First-principles data

1. low-density a-InGaZnO4 model with ρ = 5.53 g·cm⁻³, O atom (bonded to 1 In and 3 Zn at 1.99 to 2.15 Å), undefected host, quenched structure no. 5: HSE06 on r²SCAN geometries (remark: such values missed their lab check; a learned potential made the glass) ¹⁷O QCC (C_Q) -2.73 MHz
2. amorphous Ga2O3, O atom (bonded to 3 Ga; 3.26 Å from the defect) at interstitial H (charge +1; as a hydroxyl; nearest metals Ga at 2.4 Å, Ga at 2.5 Å, Ga at 2.6 Å, Ga at 2.7 Å and Ga at 3.2 Å): HSE06 on r²SCAN geometries (remark: such values missed their lab check; a learned potential made the glass) ¹⁷O QCC (C_Q) 7.36 MHz